{"compound": "TaSr₃N₃", "space_group": "#63", "system": "at the lattice parameters of Ca₃TaN₃", "method": "r2SCAN", "lowest optical phonon at the zone centre (negative if imaginary) [cm⁻¹]": 69.04, "mean electronic relative permittivity": 6.739, "long-wavelength refractive index (mean over directions)": 2.596}